| Compound | Case | Functional | Remark | Result |
|---|---|---|---|---|
| gaseous MnBr(CO)3 | name: bromotricarbonylmanganese | CCSD(T)//ωB97X-D3(BJ) | not checked against measurements; spin-contaminated | vertical electron affinity 1.79 eV; adiabatic EA 2.14 eV; vertical detachment energy (VDE) of the anion 2.38 eV |
| gaseous Cr(CO)4(OH2) | name: aquatetracarbonylchromium | B2GP-PLYP-D3(BJ)//ωB97X-D3(BJ) | not checked against measurements; the double hybrid and the other functionals disagree; spin-contaminated; an electronic state is unsure | vertical electron affinity -0.34 eV |